| compound | space group | system | functional | remark | result | lab value |
|---|---|---|---|---|---|---|
| body-centered tetragonal In | - | - | PBEsol | - | elastic stiffness coefficient c44 12.32 GPa | C44 6.55 GPa (single crystal, 293 K) |
| CoBr2 | - | 2D sheet | HSE06 | - | calculated band gap 3.2 eV | - |
| cubic AlN | No. 216 | -1% biaxial strain in the (111) plane | PBE | - | lowest zone-centre optic mode frequency (negative when imaginary) 645.5 cm-1; mean high-frequency relative permittivity 4.604; directionally averaged long-wavelength refractive index 2.146; n_e − n_o 0.011 | unstrained AlN (wurtzite, P63mc): refractive index 2.15 (300 K, infrared); unstrained AlN (zinc blende, F-43m): electronic permittivity 4.2 |
| Nb2WVO8 | No. 12 | - | PBE+U | not the ground state | net magnetic moment μ 0.1 μB per atom | - |
| GeCO4 | No. 5 | at 5 GPa | PBE | - | atomic volume 12 Å^3/atom | - |
| ordered Ge0.125Si0.875C | No. 160 | - | PBE | - | CBM effective mass 0.47 m_e | - |
| CoCuAl2 | No. 67 | -1.5% biaxial strain in the (001) plane | PBE | - | DOS within ~0.2 eV of E_F 0.107 states/eV per atom; E_strain 6.901 meV per atom | - |
| SrTiO3 | No. 99 | +1.6% biaxial strain in the (001) plane | PBEsol | - | lowest zone-centre optic mode frequency (negative when imaginary) -168.4 cm-1 | - |
| CsRbAu2 | P4/mmm | - | PET-OMat-S (machine-learned potential) | - | bulk elastic modulus 11 GPa | - |
| ZnGaPS | No. 160 | -1.5% biaxial strain in the (0001) plane | PBEsol | - | E_strain 5.361 meV per atom; mean in-plane stress (negative in compression) -2.803 GPa | - |
| ordered AlP0.5As0.5 | No. 160 | +0.75% biaxial strain in the (11-20) plane | r2SCAN | - | calculated band gap 1.7 eV | - |
| Sc2Y3AlN6 | No. 10 | - | vdW-DF | - | m_h* (harmonic average over directions) 0.391 m_e | - |